crystal & symmetry & system & method & result \\
\hline
Cr3Te2Se2 & C2/m, No. 12 & no spin & r2SCAN & lattice parameter a 13.65 Å; lattice parameter b 3.426 Å; unit-cell parameter c 6.290 Å; crystallographic density Dx 7.281 g/cc; average nearest-neighbor distance 2.435 Å \\
HfZr2Co9 & R-3m & -2% biaxial strain in the (0001) plane & r2SCAN & (0001) out-of-plane strain 1.479 % \\